{"compound": "tetragonal Ir6MnMo", "space_group": "P4/mmm", "method": "r²SCAN", "worst-axis resistivity scaling figure of merit ρ0 × λ [×10⁻¹⁶ Ω m²]": 12.6, "charge-current spin polarization Pj [%]": 10}